We ran rev-vdW-DF2//r²SCAN+rVV10 on the reaction Cl* + H* → HCl(g) (recombinative desorption) at facing atoms of two dimer rows (Ge-Cl and Ge-H) on otherwise H-saturated Si(001)(2×1) (2.36 nm² surface cell) (remark: not checked against measurements; a state with two lone dangling bonds may have a lower, spin-polarized form) and found that its reaction energy to the separated products is 2.34 eV.
When the reaction Ge-O + HF → Ge-F + H-O of one molecule with one Ge-O bond in GeO2 with an amorphous structure (local geometry of one site selected for a low transition state: Ge–O 1.73 Å, Ge–O–Ge 130°, 4 O nearest neighbours at the attacked Ge, 2 Ge at the leaving O) is calculated with rev-vdW-DF2 on r²SCAN+rVV10 geometries (remark: the same calculation in r2SCAN+rVV10 missed its lab check on reaction energies; a learned potential made the glass; other bonds change too; the attacked bond doesn't fully break), the ΔE_rxn (vs. free molecule + empty glass, negative = favourable) is -0.27 eV.